Calculated properties

## CsK2As7P4 in #1
r²SCAN+rVV10 results
average volume per atom: 30.1 Å³ per atom